DFT results

| Formula | System | Theory | Remark | Result |
|---|---|---|---|---|
| IrSi thermal ALD (substrate: Si-terminated IrSi(011), axes: b < a < c, first pulse: Ir(Me-amd)(CO)₂, second pulse: SiH₃CH₃) | doses: 10 Pa for 2 s then 100 Pa for 10 s, with 5 s purges, Me-amd: N,N'-dimethylacetamidinate | a mean-field microkinetic model on rev-vdW-DF2 (worse than guessing on published processes) | this model missed its lab check; growth from the precursor alone may be false; the precursor already loosens a ligand as it lands; the model has no sink for the precursor's carbon, so any that stays limits growth; unlimited, CVD-like growth from an endless supply of gas, with solid C favoured | net Ir growth per cycle (400 °C) 3200 atoms/nm²; net Si growth per cycle (400 °C) 3700 atoms/nm² |
| Ir-on-Ir(111) thermal ALD with an Ir(EtCp)(1,3-cyclohexadiene) half-cycle followed by the CH₃CH₂OH half-cycle | doses: 10 Pa for 2 s then 100 Pa for 10 s, with 5 s purges, chd: 1,3-cyclohexadiene | a mean-field microkinetic model on optB88-vdW//rev-vdW-DF2 (worse than guessing on published processes) | this model missed its lab check; the model has no sink for the precursor's carbon, so any that stays limits growth; no growth of Ir, with solid C favoured; that may be false, as this functional puts deposition too far uphill; not yet steady | net Ir growth per cycle (100 °C) 0.00 atoms/nm² |